r2SCAN meta-GGA predicts that intermetallic Sc₃FeAl₃Sn₂ (P-62m, hexagonal) has a sizes of spin moments (with spin-orbit coupling, Fe) of 1.52 μB.

r2SCAN meta-GGA gives HfTiCu2 (Pmmn) a sizes of spin moments (with spin-orbit coupling, Hf) of 0.18 μB, a sizes of spin moments (with spin-orbit coupling, Ti) of 0.81 μB and a net spin moment (with spin-orbit coupling) of 1.53 μB per formula unit.

r2SCAN meta-GGA predicts that Ba₂YbCmO₆ (Fm-3m, cubic) has a sizes of spin moments (with spin-orbit coupling, Yb) of 0.89 μB, a sizes of spin moments (with spin-orbit coupling, Cm) of 4.86 μB and a net spin moment (with spin-orbit coupling) of 3.98 μB per formula unit.

r2SCAN meta-GGA gives CsPb₂PuO₆ (cesium lead plutonium oxide) (R3, rhombohedral) a sizes of spin moments (with spin-orbit coupling, Pu) of 1.10 μB.

r2SCAN meta-GGA gives Ra2OsO5(OH) (Cm) a sizes of spin moments (with spin-orbit coupling, Os) of 0.32 μB.

r2SCAN meta-GGA gives K₂NpF₆ (potassium neptunium fluoride) (Immm, orthorhombic) a sizes of spin moments (with spin-orbit coupling, Np) of 2.49 μB and a net spin moment (with spin-orbit coupling) of 2.89 μB per formula unit.

r2SCAN+rVV10 predicts that Cs₃Ce₃PuSe₈ (cesium cerium plutonium selenide) (R-3m, rhombohedral) has a sizes of spin moments (with spin-orbit coupling, Ce) of 0.80 μB, a sizes of spin moments (with spin-orbit coupling, Pu) of 4.43 μB and a net spin moment (with spin-orbit coupling) of 6.82 μB per formula unit.

r2SCAN+U predicts that KRa₂Cr₂F₁₁ (potassium radium chromium fluoride) (I4/mmm, tetragonal) has a sizes of spin moments (with spin-orbit coupling, Cr) of 2.37 μB.

r2SCAN+U+rVV10 gives TlCoSbCl₆ (P312, trigonal) a sizes of spin moments (with spin-orbit coupling, Co) of 2.68 μB and a net spin moment (with spin-orbit coupling) of 3.00 μB per formula unit.

r2SCAN meta-GGA gives Mn2Ga2Sn (C2/m) a sizes of spin moments (with spin-orbit coupling, Mn) of 3.36 μB.

r2SCAN+rVV10 gives CrGeTe₆ (C2/m, monoclinic) a sizes of spin moments (with spin-orbit coupling, Cr) of 3.06 μB and a net spin moment (with spin-orbit coupling) of 2.78 μB per formula unit.

r2SCAN meta-GGA predicts that BiRuF₆ (bismuth ruthenium fluoride) (R-3, rhombohedral) has a sizes of spin moments (with spin-orbit coupling, Ru) of 0.63 μB.

r2SCAN meta-GGA predicts that AuTi2S4 (Fd-3m) has a sizes of spin moments (with spin-orbit coupling, Ti) of 0.35 μB and a net spin moment (with spin-orbit coupling) of 0.80 μB per formula unit.

r2SCAN+U gives BiWO₄ (bismuth tungsten oxide) (Cmcm, orthorhombic) a sizes of spin moments (with spin-orbit coupling, W) of 0.46 μB and a net spin moment (with spin-orbit coupling) of 0.91 μB per formula unit.

r2SCAN meta-GGA gives Sr₆PuO₈ (strontium plutonium oxide) (Fm-3m, cubic) a sizes of spin moments (with spin-orbit coupling, Pu) of 3.38 μB.

r2SCAN meta-GGA predicts that intermetallic HfMnAl (Imma, orthorhombic) has a sizes of spin moments (with spin-orbit coupling, Mn) of 3.25 μB.